First-principles data

Task: estimate the r2SCAN result for Sc2Mg3Cd3 (space group R3m).
Answer: phonon-limited resistivity at 300 K along the most conductive direction (r2SCAN) 12.97 uOhm cm, r2SCAN electrical resistivity anisotropy ratio (max/min) 1.1, r2SCAN electron-phonon resistivity at 77 K in the Ziman approximation 2.29 uOhm cm, temperature coefficient of resistivity (TCR) due to electron-phonon scattering at 300 K, calculated with r2SCAN 0.358 % per K, Drude relaxation time at 300 K (r2SCAN) 18.3 fs and plasma energy ħω_p (r2SCAN) 4.48 eV

Task: estimate the r2SCAN result for rhombohedral Pd$_3$InSnS$_2$ (space group R$\bar{3}$m).
Answer: phonon-limited resistivity at 300 K along the most conductive direction (r2SCAN) 44.40 uOhm cm, r2SCAN electrical resistivity anisotropy ratio (max/min) 1.68, r2SCAN electron-phonon resistivity at 77 K in the Ziman approximation 10.07 uOhm cm, temperature coefficient of resistivity (TCR) due to electron-phonon scattering at 300 K, calculated with r2SCAN 0.35 % per K, Drude relaxation time at 300 K (r2SCAN) 6.8 fs and plasma energy ħω_p (r2SCAN) 3.74 eV

Q: What does r2SCAN give for perovskite Sc$_3$AlN?
A: The phonon-limited resistivity at 300 K along the most conductive direction (r2SCAN) is 22.66 uOhm cm, the r2SCAN electrical resistivity anisotropy ratio (max/min) is 1, the r2SCAN electron-phonon resistivity at 77 K in the Ziman approximation is 1.74 uOhm cm, the temperature coefficient of resistivity (TCR) due to electron-phonon scattering at 300 K, calculated with r2SCAN is 0.42 % per K, the Drude relaxation time at 300 K is 22.5 fs and the plasma energy ħω_p (r2SCAN) is 3.10 eV.

Task: estimate the r2SCAN result for AlB2-type TiB2 (space group P6/mmm).
Answer: phonon-limited resistivity at 300 K along the most conductive direction (r2SCAN) 6.21 uOhm cm, r2SCAN electrical resistivity anisotropy ratio (max/min) 1.28, r2SCAN electron-phonon resistivity at 77 K in the Ziman approximation 0.18 uOhm cm, temperature coefficient of resistivity (TCR) due to electron-phonon scattering at 300 K, calculated with r2SCAN 0.55 % per K, Drude relaxation time at 300 K 51.6 fs and plasma energy ħω_p (r2SCAN) 3.76 eV

Q: What does r2SCAN give for cubic Ir$_2$BeAl (space group Fm$\bar{3}$m)?
A: The phonon-limited resistivity at 300 K along the most conductive direction (r2SCAN) is 2.37 uOhm cm, the r2SCAN electrical resistivity anisotropy ratio (max/min) is 1, the r2SCAN electron-phonon resistivity at 77 K in the Ziman approximation is 0.30 uOhm cm, the temperature coefficient of resistivity (TCR) due to electron-phonon scattering at 300 K, calculated with r2SCAN is 0.40 % per K, the Drude relaxation time at 300 K (r2SCAN) is 34.2 fs and the plasma energy ħω_p (r2SCAN) is 7.76 eV.

Task: estimate the r2SCAN result for tetragonal Na$_2$PdH$_2$ (space group I4/mmm).
Answer: phonon-limited resistivity at 300 K along the most conductive direction (r2SCAN) 25.34 uOhm cm, r2SCAN electrical resistivity anisotropy ratio (max/min) 13.28, r2SCAN electron-phonon resistivity at 77 K in the Ziman approximation 4.54 uOhm cm, temperature coefficient of resistivity (TCR) due to electron-phonon scattering at 300 K, calculated with r2SCAN 0.499 % per K, Drude relaxation time at 300 K 47.0 fs and plasma energy ħω_p (r2SCAN) 1.69 eV

Q: What does r2SCAN give for cubic Y$_3$PbC (space group Pm$\bar{3}$m)?
A: The phonon-limited resistivity at 300 K along the most conductive direction (r2SCAN) is 33.43 uOhm cm.

Q: What does r2SCAN give for rhombohedral LiMgCuBe$_3$ (space group R3m)?
A: The phonon-limited resistivity at 300 K along the most conductive direction (r2SCAN) is 7.46 uOhm cm, the r2SCAN electrical resistivity anisotropy ratio (max/min) is 1.14, the r2SCAN electron-phonon resistivity at 77 K in the Ziman approximation is 0.42 uOhm cm, the phonon-limited TCR at 300 K is 0.48 % per K, the Drude relaxation time at 300 K (r2SCAN) is 17.9 fs and the plasma energy ħω_p (r2SCAN) is 5.80 eV.

Task: estimate the r2SCAN result for N1 Sc3 Tl1 (space group Pm-3m, #221).
Answer: phonon-limited resistivity at 300 K along the most conductive direction (r2SCAN) 22.22 uOhm cm, r2SCAN electrical resistivity anisotropy ratio (max/min) 1, r2SCAN electron-phonon resistivity at 77 K in the Ziman approximation 1.74 uOhm cm, temperature coefficient of resistivity (TCR) due to electron-phonon scattering at 300 K, calculated with r2SCAN 0.42 % per K, Drude relaxation time at 300 K (r2SCAN) 25.6 fs and plasma energy ħω_p (r2SCAN) 2.93 eV

Q: What does r2SCAN give for SrPd2Zn2 (space group I4/mmm)?
A: The phonon-limited resistivity at 300 K along the most conductive direction (r2SCAN) is 8.91 uOhm cm, the r2SCAN electrical resistivity anisotropy ratio (max/min) is 3.41, the r2SCAN electron-phonon resistivity at 77 K in the Ziman approximation is 2.35 uOhm cm, the temperature coefficient of resistivity (TCR) due to electron-phonon scattering at 300 K, calculated with r2SCAN is 0.347 % per K, the Drude relaxation time at 300 K (r2SCAN) is 19.3 fs and the plasma energy ħω_p (r2SCAN) is 4.66 eV.

Q: What does r2SCAN give for D022 TaNi3 (space group I4/mmm)?
A: The phonon-limited resistivity at 300 K along the most conductive direction (r2SCAN) is 8.89 uOhm cm, the r2SCAN electrical resistivity anisotropy ratio (max/min) is 1.31, the r2SCAN electron-phonon resistivity at 77 K in the Ziman approximation is 1.24 uOhm cm, the temperature coefficient of resistivity (TCR) due to electron-phonon scattering at 300 K, calculated with r2SCAN is 0.37 % per K, the Drude relaxation time at 300 K is 26.9 fs and the plasma energy ħω_p (r2SCAN) is 4.34 eV.

Task: estimate the r2SCAN result for trigonal LiYCu$_2$P$_2$ (space group P$\bar{3}$m1).
Answer: phonon-limited resistivity at 300 K along the most conductive direction (r2SCAN) 37.66 uOhm cm and weight resistivity due to phonon scattering (T = 300 K) 202.2 μΩ cm g/cm³

Task: estimate the r2SCAN result for hexagonal ScTe (scandium monotelluride) (space group P6$_3$/mmc).
Answer: phonon-limited resistivity at 300 K along the most conductive direction (r2SCAN) 68.46 uOhm cm

Task: estimate the r2SCAN result for ThRh2 (space group P63/mmc).
Answer: phonon-limited resistivity at 300 K along the most conductive direction (r2SCAN) 42.13 uOhm cm

Task: estimate the r2SCAN result for rhombohedral Mg$_2$Ti$_2$CO$_3$ (space group R$\bar{3}$m).
Answer: phonon-limited resistivity at 300 K along the most conductive direction (r2SCAN) 22.72 uOhm cm, r2SCAN electrical resistivity anisotropy ratio (max/min) 784.13, r2SCAN electron-phonon resistivity at 77 K in the Ziman approximation 1.89 uOhm cm, temperature coefficient of resistivity (TCR) due to electron-phonon scattering at 300 K, calculated with r2SCAN 0.45 % per K, Drude relaxation time at 300 K (r2SCAN) 9.2 fs and plasma energy ħω_p (r2SCAN) 3.96 eV

Q: What does r2SCAN give for LiNi2Si (space group Fm-3m)?
A: The phonon-limited resistivity at 300 K along the most conductive direction (r2SCAN) is 6.36 uOhm cm, the r2SCAN electrical resistivity anisotropy ratio (max/min) is 1, the r2SCAN electron-phonon resistivity at 77 K in the Ziman approximation is 0.81 uOhm cm, the phonon-limited TCR at 300 K is 0.38 % per K, the Drude relaxation time at 300 K (r2SCAN) is 15.8 fs and the plasma energy ħω_p (r2SCAN) is 6.98 eV.

Task: estimate the r2SCAN result for cubic CaAg$_2$ (space group Fd$\bar{3}$m).
Answer: phonon-limited resistivity at 300 K along the most conductive direction (r2SCAN) 12.80 uOhm cm, r2SCAN electrical resistivity anisotropy ratio (max/min) 1, r2SCAN electron-phonon resistivity at 77 K in the Ziman approximation 2.66 uOhm cm, temperature coefficient of resistivity (TCR) due to electron-phonon scattering at 300 K, calculated with r2SCAN 0.344 % per K, Drude relaxation time at 300 K (r2SCAN) 14.0 fs and plasma energy ħω_p (r2SCAN) 5.22 eV

Task: estimate the r2SCAN result for B2 PdCu (space group Pm-3m).
Answer: phonon-limited resistivity at 300 K along the most conductive direction (r2SCAN) 3.71 uOhm cm, r2SCAN electrical resistivity anisotropy ratio (max/min) 1, r2SCAN electron-phonon resistivity at 77 K in the Ziman approximation 0.62 uOhm cm, temperature coefficient of resistivity (TCR) due to electron-phonon scattering at 300 K, calculated with r2SCAN 0.358 % per K, Drude relaxation time at 300 K (r2SCAN) 36.7 fs and plasma energy ħω_p (r2SCAN) 5.99 eV

Q: What does r2SCAN give for NiH (space group P63/mmc)?
A: The phonon-limited resistivity at 300 K along the most conductive direction (r2SCAN) is 5.31 uOhm cm, the r2SCAN electrical resistivity anisotropy ratio (max/min) is 1.08, the r2SCAN electron-phonon resistivity at 77 K in the Ziman approximation is 0.39 uOhm cm, the phonon-limited TCR at 300 K is 0.55 % per K, the Drude relaxation time at 300 K (r2SCAN) is 27.5 fs and the plasma energy ħω_p (r2SCAN) is 5.64 eV.

Task: estimate the r2SCAN result for LaCoSi3 (space group I4mm).
Answer: phonon-limited resistivity at 300 K along the most conductive direction (r2SCAN) 25.96 uOhm cm, r2SCAN electrical resistivity anisotropy ratio (max/min) 1.21, r2SCAN electron-phonon resistivity at 77 K in the Ziman approximation 2.77 uOhm cm, phonon-limited TCR at 300 K 0.40 % per K, Drude relaxation time at 300 K (r2SCAN) 12.0 fs and plasma energy ħω_p (r2SCAN) 3.85 eV

Q: What does r2SCAN give for K2Li5Sb2 (space group P-3m1)?
A: The phonon-limited resistivity at 300 K along the most conductive direction (r2SCAN) is 29.54 uOhm cm, the r2SCAN electrical resistivity anisotropy ratio (max/min) is 28.28, the r2SCAN electron-phonon resistivity at 77 K in the Ziman approximation is 9.20 uOhm cm, the temperature coefficient of resistivity (TCR) due to electron-phonon scattering at 300 K, calculated with r2SCAN is 0.348 % per K, the Drude relaxation time at 300 K (r2SCAN) is 43.7 fs and the plasma energy ħω_p (r2SCAN) is 1.60 eV.

Q: What does r2SCAN give for tetragonal ZrGa$_2$Al (space group I4/mmm)?
A: The phonon-limited resistivity at 300 K along the most conductive direction (r2SCAN) is 9.36 uOhm cm, the r2SCAN electrical resistivity anisotropy ratio (max/min) is 3.08, the r2SCAN electron-phonon resistivity at 77 K in the Ziman approximation is 1.66 uOhm cm, the temperature coefficient of resistivity (TCR) due to electron-phonon scattering at 300 K, calculated with r2SCAN is 0.372 % per K, the Drude relaxation time at 300 K (r2SCAN) is 19.7 fs and the plasma energy ħω_p (r2SCAN) is 4.54 eV.

Q: What does r2SCAN give for NaCl-type tin arsenide?
A: The phonon-limited resistivity at 300 K along the most conductive direction (r2SCAN) is 9.37 uOhm cm, the r2SCAN electrical resistivity anisotropy ratio (max/min) is 1, the r2SCAN electron-phonon resistivity at 77 K in the Ziman approximation is 1.69 uOhm cm, the temperature coefficient of resistivity (TCR) due to electron-phonon scattering at 300 K, calculated with r2SCAN is 0.351 % per K, the Drude relaxation time at 300 K (r2SCAN) is 6.7 fs and the plasma energy ħω_p (r2SCAN) is 8.80 eV.

Task: estimate the r2SCAN result for rocksalt yttrium monoselenide (space group Fm$\bar{3}$m).
Answer: phonon-limited resistivity at 300 K along the most conductive direction (r2SCAN) 38.65 uOhm cm, r2SCAN electrical resistivity anisotropy ratio (max/min) 1, r2SCAN electron-phonon resistivity at 77 K in the Ziman approximation 8.25 uOhm cm, temperature coefficient of resistivity (TCR) due to electron-phonon scattering at 300 K, calculated with r2SCAN 0.343 % per K, Drude relaxation time at 300 K (r2SCAN) 3.0 fs and plasma energy ħω_p (r2SCAN) 6.47 eV